Calculated properties

Calculations on Sc4Ag2AuAl in R-3m with vdW-DF3-opt2 yield a formation energy of -0.5 eV per atom.
With DFT-r2SCAN, we obtain for Ag2Fe2TiSe6 in P-31m (remark: doubtful: it includes the strain energy of another functional's geometry) a formation energy of -0.3 eV per atom.
Calculations on PdPtNi2Si4 in P1 (P1 ordering, 33% unlike pairs) with DFT-HSE06 (remark: doubtful: it includes the strain energy of another functional's geometry) yield a formation energy of -0.6 eV per atom.
With DFT-r2SCAN, we obtain for Ta3SiC in Cmcm a formation energy of -0.7 eV per atom.